Simulation summary

An O atom (bonded to 1 Si at 1.86 Å, 2 Hf at 2.19 to 2.43 Å and 2 Ti at 2.42 to 2.43 Å; bonded to the added Si; 1.3 Å outside the electrode's outer plane that the polarization points towards) at Si on Ti's site (in the electrode's outer plane that the polarization points towards) in a stack of orthorhombic Hf₀.₅Zr₀.₅O₂ thin film between (111)-oriented TiN electrodes, with 5.6 additional oxygen atoms per square nanometer was studied in LAK ΔSCF on r2SCAN geometries (remark: atoms' shifts narrowly missed their lab check; one small model of the interface; the oxide has a head-to-head domain wall; the shift's zero is unsure by a few tenths of an eV), where its ΔBE O 1s vs. the mean reference line at 3 to 5.5 Å from the metal in pristine o-Hf₀.₅Zr₀.₅O₂ equals 0.52 eV. Within LAK ΔSCF on r2SCAN geometries, the O atom (of those within 4 Å) whose 1s level changes most at an O vacancy (charge +2) in amorphous In-Ga-Zn oxide (In:Ga:Zn = 2:1:1) (remark: not checked against measurements; a learned potential made the glass; without the cell's charged background, about 0.2 eV higher per unit of positive charge; some sites aren't minima in HSE06; some sites include a lasting rearrangement of the glass) is found to have an O 1s BE shift vs. the defect-free film's O mean (average of 34 sites) of 0.40 eV, an O 1s BE shift vs. the defect-free film's O mean (lowest of 34 sites) of -1.01 eV, a XPS binding-energy shift of O 1s from the oxygen average in the defect-free film (highest value among 34 sites) of 1.13 eV, an O 1s XPS binding energy shift from the oxygen average of the defect-free film, mean of the 4 sites coordinated to 2 In and 1 Ga of 0.42 eV and an O 1s XPS binding-energy shift from the element's average in the defect-free film (mean over the 4 sites with a bonding environment of 2 In, 1 Ga and 1 Zn) of 0.58 eV. An O atom (bonded to 2 Al at 1.69 to 1.70 Å with an angle of 136°; 3.7 Å from the defect's centre; 1.9 Å into the amorphous Al2O3 from the interface) at an O vacancy (charge +2; 4.2 Å into the amorphous Al2O3 from the interface) in a stack of amorphous Al2O3 on amorphous In3GaZn2O8 was studied in PBEsol ΔSCF on HSE06 geometries (remark: atoms' shifts narrowly missed their lab check; one small model of the interface; includes a wider rearrangement of the stack; an unsure alignment), where its ΔE_B(O 1s) referenced to the average line position inside the a-Al₂O₃ layer without the defect equals -0.99 eV, its initial-state O 1s CLS vs. the mean line of the defect-free a-Al₂O₃ interior equals -0.79 eV and its O 1s CLS, screening part (ref. mean line inside defect-free a-Al₂O₃) equals -0.20 eV. An O atom (bonded to 3 In at 2.16 to 2.39 Å and 1 Hf at 2.19 Å; 4.6 Å from the defect's centre; 1.1 Å into the amorphous In3GaZn2O8 from the interface) at an O vacancy (charge 0; 0.5 Å into the amorphous In3GaZn2O8 from the interface) in a stack of a-HfO₂ on a-In₃GaZn₂O₈ was studied in HSE06 ΔSCF (remark: atoms' shifts narrowly missed their lab check; one small model of the interface), where its ΔE_B(O 1s) referenced to the average line position inside the a-In₃GaZn₂O₈ layer without the defect equals 0.11 eV. An O atom (neighbours Zn at 1.93 Å (which has 4 O), Zn at 1.97 Å (3 O), In at 2.21 Å (5 O), In at 2.49 Å (5 O); 2.77 Å from the defect) at an O vacancy with one H 2.2 Å away (charge -1; as H on metal; the missing O was bonded to 2 In and 1 Zn; the metals nearest to the vacant site are In at 1.6 Å, In at 1.8 Å, Zn at 2.3 Å, In at 3.2 Å and In at 3.3 Å) in amorphous In-Zn oxide (In:Zn = 1:1) was studied in LAK ΔSCF on r2SCAN geometries (remark: not checked against measurements; a learned potential made the glass; the structure isn't a minimum in HSE06; it may ionize in a larger cell; metals trap two of the electrons, and in HSE06 such forms are almost never as stable as charge +1; without the cell's charged background, about 0.2 eV higher per unit of positive charge), where its O 1s chemical shift in binding energy, referenced to the average of all O sites in the defect-free film equals 0.06 eV. An O atom (neighbours Ga at 1.89 Å (which has 4 O), In at 2.17 Å (6 O), In at 2.20 Å (6 O), In at 2.29 Å (5 O)) in a-In–Ga–Zn–O with cation ratio In:Ga:Zn = 3:1:1 (defect-free, quenched sample 6) was studied in HSE06 ΔSCF on r2SCAN geometries (remark: not checked against measurements; a learned potential made the glass), where its O 1s chemical shift in binding energy, referenced to the average of all O sites in the defect-free film equals -0.01 eV. Within HSE06 ΔSCF, an O atom (bonded to 1 H at 0.97 Å and 2 In at 2.10 to 2.22 Å; bonded to the added H; 5.8 Å into the amorphous In2O3 from the interface) at an O vacancy with added 2 H (charge +4; 5.2 Å into the amorphous In2O3 from the interface) in a stack of a-HfO₂ on a-In₂O₃ (remark: atoms' shifts narrowly missed their lab check; one small model of the interface; includes a wider rearrangement of the stack; an unsure alignment; the passivant doesn't stay bonded at the defect) is found to have a defect-induced shift in the O 1s binding energy of the same atom of 1.71 eV. An O atom (in C3H8AlO2; bonded to C and Al; accepting an H bond from O) of the adsorbed product of the step O-AlMe(OiPr)* + H2O → O-Al(OH)(OiPr)* + CH4 (earlier: AlMe2(OiPr) monomer binds at O-H and loses Me as CH4) on hydroxyl-terminated α-Al₂O₃(0001) at a bridging OH coverage of 15.3 nm⁻² (coverage 0.73 per nm²) was studied in PBEsol ΔSCF on r2SCAN+rVV10 geometries (remark: its lab check passed, but had no case like this; the product may have lower forms), where its O 1s core-level shift with respect to the substrate line equals 0.56 eV. Within PBEsol ΔSCF on HSE06 geometries, an O atom (bonded to 1 Si at 1.68 Å and 2 In at 2.11 to 2.29 Å; 2.8 Å from the defect's centre; 0.3 Å into the amorphous SiO2 from the interface) at an O vacancy with added Cl (charge +1; 1.5 Å into the amorphous InGaZnO4 from the interface) in a stack of a-SiO₂ on a-InGaZnO₄ (remark: atoms' shifts narrowly missed their lab check; one small model of the interface) is found to have a defect-induced shift in the O 1s binding energy of the same atom of 0.64 eV, an O 1s binding-energy shift excluding final-state screening, vs. the same atom with no defect of 0.80 eV and a final-state (screening) contribution to the O 1s binding energy shift relative to the same atom in the defect-free structure of -0.16 eV. An O atom (neighbours Ga at 1.86 Å (which has 4 O), Ga at 1.87 Å (3 O), In at 2.27 Å (6 O); 2.2 Å from the defect) at an O vacancy (charge 0; the missing O was bonded to 1 In and 2 Ga; nearest metals Ga at 1.2 Å, In at 2.2 Å, Ga at 2.6 Å, Ga at 2.8 Å and Ga at 3.5 Å) in amorphous ternary oxide containing indium and gallium in a mole ratio of 1 to 2 was studied in LAK ΔSCF on r2SCAN geometries (remark: not checked against measurements; a learned potential made the glass), where its O 1s chemical shift in binding energy, referenced to the average of all O sites in the defect-free film equals -0.25 eV. An O atom (in C7H5CoO2; bonded to C, and to 2 Hf of the surface) of reacted CoCp(CO)2 (turned into C7H7CoNO2 (with NH2 from the slab, on Hf)) on aminated monoclinic HfO2(001), with 3.8 bridging NH2 and 3.8 bridging OH per nm² (coverage 0.95 per nm²) was studied in r2SCAN ΔSCF on r2SCAN+rVV10 geometries (remark: not checked against measurements; the surface is metastable, as it has a lower form; other products may be lower; less sure, as electrons probably drifted into a level that the hole pulls down), where its core-level O 1s binding-energy shift (relative to O bonded to C in gaseous CoCp(CO)2) equals -2.68 eV and its final-state (screening) part of the O 1s shift (relative to O bonded to C in gaseous CoCp(CO)2) equals -1.30 eV. Within PBEsol ΔSCF on HSE06 geometries, an O atom (bonded to 3 Al at 1.76 to 1.95 Å; 3.8 Å from the defect's centre; 5.6 Å into the amorphous Al2O3 from the interface) at interstitial H (charge +1; 4.9 Å into the amorphous Al2O3 from the interface) in a stack of a-HfO₂ on a-Al₂O₃ (remark: atoms' shifts narrowly missed their lab check; one small model of the interface) is found to have a ΔE_B(O 1s) referenced to the average line position inside the a-Al₂O₃ layer without the defect of 0.58 eV, an initial-state O 1s CLS vs. the mean line of the defect-free a-Al₂O₃ interior of 0.51 eV and an O 1s CLS, screening part (ref. mean line inside defect-free a-Al₂O₃) of 0.07 eV. Within HSE06 ΔSCF on r2SCAN geometries, an O atom (neighbours Ga at 1.83 Å (which has 4 O), Ga at 1.90 Å (4 O), Ga at 2.12 Å (4 O); 2.57 Å from the defect) at interstitial H (charge -1; as H on metal; nearest metals Ga at 1.5 Å, Zn at 2.1 Å, Ga at 2.7 Å, Zn at 2.9 Å and Ga at 3.1 Å) in amorphous ternary oxide containing gallium and zinc in a mole ratio of 1 to 1 (remark: not checked against measurements; a learned potential made the glass; usually not the lowest form at this charge; includes a lasting rearrangement of the glass; without the cell's charged background, about 0.2 eV higher per unit of positive charge) is found to have an O 1s chemical shift in binding energy, referenced to the average of all O sites in the defect-free film of 0.24 eV. Within PBEsol ΔSCF on HSE06 geometries, an O atom (bonded to 1 Si at 1.70 Å, 1 Ga at 1.99 Å and 1 In at 2.14 Å; bonded to the added Si; 3.3 Å into the amorphous InGaZn4O7 from the interface) at Si on Zn's site with added H (charge +3; 3.7 Å into the amorphous InGaZn4O7 from the interface) in a stack of a-HfO₂ on a-InGaZn₄O₇ (remark: atoms' shifts narrowly missed their lab check; one small model of the interface; includes a wider rearrangement of the stack) is found to have a defect-induced shift in the O 1s binding energy of the same atom of 1.88 eV, an O 1s binding-energy shift excluding final-state screening, vs. the same atom with no defect of 1.54 eV and a final-state (screening) contribution to the O 1s binding energy shift relative to the same atom in the defect-free structure of 0.34 eV. Within LAK ΔSCF on r2SCAN geometries, an O atom (neighbours Zn at 1.91 Å (which has 4 O), Zn at 1.96 Å (5 O), Zn at 2.03 Å (4 O), Zn at 2.05 Å (4 O); 2.58 Å from the defect) at interstitial H (charge -1; as H on metal; nearest metals Zn at 1.8 Å, Zn at 1.8 Å, Zn at 2.5 Å, Zn at 2.7 Å and In at 3.0 Å) in a-In–Ga–Zn–O with cation ratio In:Ga:Zn = 1:1:2 (remark: not checked against measurements; a learned potential made the glass; usually not the lowest form at this charge; without the cell's charged background, about 0.2 eV higher per unit of positive charge) is found to have an O 1s chemical shift in binding energy, referenced to the average of all O sites in the defect-free film of -0.35 eV. An O atom (bonded to 2 Al at 1.71 to 2.11 Å and 1 Ga at 1.88 Å; 1.4 Å from the defect's centre; 0.8 Å into the amorphous Al2O3 from the interface) at an O vacancy (charge 0; at the interface) in a stack of Al₂O₃-covered, cation-terminated In₀.₅Ga₀.₅As(001) was studied in HSE06 ΔSCF (remark: atoms' shifts narrowly missed their lab check; one small model of the interface; the alloy is an ordered stand-in; includes a wider rearrangement of the stack; its carriers may lie in a trap of the stack's own; atoms move off their sites), where its ΔE_B(O 1s) referenced to the average line position inside the a-Al₂O₃ layer without the defect equals -1.04 eV. Within PBEsol ΔSCF on r2SCAN+rVV10 geometries, a surface O atom (bonded to H and 2 La, and to Zr of the adsorbate; level with the adsorbate-free surface's top heavy atom) beside the adsorbed product of the step O-H* + O-Zr(NMe2)3* → (O)2Zr(NMe2)2* + HNMe2 (earlier: Zr(NMe2)4 binds at O-H and loses NMe2 as HNMe2) on hydroxylated hexagonal La₂O₃(0001) (10.0 OH/nm²) (coverage 0.83 per nm²) (remark: its lab check passed, but had no case like this; one of several forms of this termination; the surface is metastable, as it has a lower form; the substrate's O line converged slowly; the product may have lower forms; a little less sure, as it converged slowly) is found to have an O 1s core-level shift with respect to the substrate line of 2.43 eV. Within HSE06 ΔSCF on r2SCAN+rVV10 geometries, an O atom (bonded to H and C, and to Zr of the surface; donating an H bond to O) of intact adsorbed EtCOOH on bare monoclinic ZrO2(-111) (coverage 0.75 per nm²) (remark: not checked against measurements; at best metastable, as a reacted form is lower; a bond of the surface opens) is found to have a core-level O 1s binding-energy shift (relative to O bonded to H and C in gaseous EtCOOH) of -2.44 eV. Within HSE06 ΔSCF on r2SCAN geometries, an O atom (neighbours In at 2.03 Å (which has 4 O), In at 2.05 Å (4 O), In at 2.17 Å (6 O); 2.59 Å from the defect) at an O vacancy (charge +2; the missing O was bonded to 4 In; nearest metals In at 2.4 Å, In at 2.5 Å, In at 2.5 Å, In at 2.7 Å and Zn at 3.5 Å) in amorphous ternary oxide containing indium and zinc in a mole ratio of 2 to 1 (remark: not checked against measurements; a learned potential made the glass; without the cell's charged background, about 0.2 eV higher per unit of positive charge) is found to have an O 1s chemical shift in binding energy, referenced to the average of all O sites in the defect-free film of 0.27 eV. Within r2SCAN ΔSCF, an O atom (neighbours Ga at 1.77 Å (which has 3 O), Zn at 1.98 Å (4 O), Zn at 2.04 Å (4 O); 3.35 Å from the defect) at an O vacancy (charge +2; the missing O was bonded to 1 Ga and 2 Zn; nearest metals Zn at 1.7 Å, Ga at 2.6 Å, Zn at 3.1 Å, Zn at 3.2 Å and Ga at 3.3 Å) in amorphous ternary oxide containing gallium and zinc in a mole ratio of 1 to 2 (remark: not checked against measurements; a learned potential made the glass; without the cell's charged background, about 0.2 eV higher per unit of positive charge) is found to have an O 1s chemical shift in binding energy, referenced to the average of all O sites in the defect-free film of 0.55 eV. The O atom (of those within 4 Å) whose 1s level changes most at an O vacancy (charge +2) in a-In–Ga–Zn–O with cation ratio In:Ga:Zn = 1:2:1 was studied in LAK ΔSCF on r2SCAN geometries (remark: not checked against measurements; a learned potential made the glass; without the cell's charged background, about 0.2 eV higher per unit of positive charge; some sites aren't minima in HSE06; some sites include a lasting rearrangement of the glass), where its O 1s BE shift vs. the defect-free film's O mean (average of 34 sites) equals 0.48 eV, its O 1s BE shift vs. the defect-free film's O mean (lowest of 34 sites) equals -0.49 eV, its XPS binding-energy shift of O 1s from the oxygen average in the defect-free film (highest value among 34 sites) equals 1.46 eV, its O 1s XPS binding energy shift from the oxygen average of the defect-free film, mean of the 6 sites coordinated to 2 Ga and 1 Zn equals 0.57 eV, its O 1s XPS binding energy shift from the oxygen average of the defect-free film, mean of the 3 sites coordinated to 2 Ga and 2 Zn equals 0.75 eV and its O 1s XPS binding-energy shift from the element's average in the defect-free film (mean over the 3 sites 3-fold coordinated by Ga) equals 0.86 eV. Within r2SCAN ΔSCF on r2SCAN+rVV10 geometries, an O atom (bonded to C) of intact adsorbed CO on TiN(111) with a complete NH monolayer at the would-be N positions (coverage 1.08 per nm²) (remark: not checked against measurements; an idealized termination; a bond of the surface opens; the hole is probably overscreened in this small cell) is found to have a BE(O 1s) + Φ(adsorbate-free surface) − BE(O 1s, O bonded to C in CO gas) of -6.39 eV and an O 1s BE shift due to final-state effects, referenced to O bound to C in CO vapor (WF of the adsorbate-free surface added to the BE) of -4.31 eV. Within HSE06 ΔSCF on r2SCAN geometries, an O atom (neighbours Ga at 1.86 Å (which has 4 O), In at 2.11 Å (5 O), In at 2.29 Å (5 O), In at 2.53 Å (6 O); 2.48 Å from the defect) at interstitial H (charge -1; as H on metal; nearest metals Zn at 1.7 Å, In at 1.9 Å, Zn at 2.5 Å, Ga at 2.9 Å and In at 3.2 Å) in a-In–Ga–Zn–O with cation ratio In:Ga:Zn = 5:1:3 (remark: not checked against measurements; a learned potential made the glass; usually not the lowest form at this charge; without the cell's charged background, about 0.2 eV higher per unit of positive charge) is found to have an O 1s chemical shift in binding energy, referenced to the average of all O sites in the defect-free film of 0.27 eV. An O atom (bonded to 3 Al at 1.78 to 1.94 Å; 3.5 Å from the defect's centre; 3.7 Å into the amorphous Al2O3 from the other interface) at an O vacancy (charge 0; 4.4 Å into the amorphous Al2O3 from the interface) in a stack of a-Al₂O₃ on a-SiO₂ was studied in HSE06 ΔSCF (remark: atoms' shifts narrowly missed their lab check; one small model of the interface; includes a wider rearrangement of the stack; atoms move off their sites), where its ΔE_B(O 1s) referenced to the average line position inside the a-Al₂O₃ layer without the defect equals 0.23 eV.